Computed values

1. Al₂S₃ (No. 109): r²SCAN bulk elastic modulus 35 GPa
2. Fe₅Co₅PtNi (No. 44), ε_biax = -0.5% in the (001) plane: GGA-PBEsol computed band gap 0.00 eV
3. Cd₄Pd₂GaAl (No. 187), ε_biax = -2.4% in the (0001) plane: SevenNet-l3i5 (machine-learned potential) E_strain 10.71 meV atom⁻¹, average in-plane normal stress (+ tensile, − compressive) -3.826 GPa
4. NiAg₅ (No. 65): PET-OMat-S (machine-learned potential) bulk elastic modulus 100 GPa
5. Li2MnGeSe4 (I-42m), spins parallel: r²SCAN net magnetic moment μ 0.62 μB per atom
6. TaW2Rh (Fm-3m): PET-OMat-S (machine-learned potential) lowest ω_opt(Γ) (< 0 if imaginary) 77.93 cm-1
7. Cu₂CdSnS₄ (No. 5): TPSSh computed band gap 0.73 eV [experimental value: Cu2CdSnS4 (stannite, I-42m): band gap = 1.29 eV (direct)]
8. AgCoI₄ (No. 5): r²SCAN net magnetic moment μ 0.00 μB per atom
9. SrPtAl₂ (No. 11), in the SrFeAl₂ lattice: HSE DOS within ~0.4 eV of EF 0.402 states/eV per atom
10. SO₃ (No. 14), uniaxial [001] strain of +2%, laterally clamped: SevenNet-0+D3(BJ) (machine-learned potential) E_strain 0.365 meV atom⁻¹, uniaxial stress (tension positive) 0.473 GPa
11. TaNb2Mo8 (C2/m), +2% biaxial strain in the (001) plane: r²SCAN DOS within ~0.4 eV of EF 0.506 states/eV per atom, E_strain 13.77 meV atom⁻¹, average in-plane normal stress (+ tensile, − compressive) 6.865 GPa
12. COS (No. 160), 4.5 GPa: optB88-vdW conduction-band effective mass 1.45 mₑ
13. TiPtS₂Se₂ (No. 164): rVV10 heat of formation -0.85 eV/atom
14. Al7N2P3As2 (R3m): GGA-PBEsol average volume per atom 18.0 Å^3/atom
15. BaSc2HfO6 (P4/mmm): r²SCAN heat of formation -3.16 eV/atom
16. Hf₃Mo₄N₇ (No. 12): vdW-DF2 DOS within ~0.4 eV of EF 0.448 states/eV per atom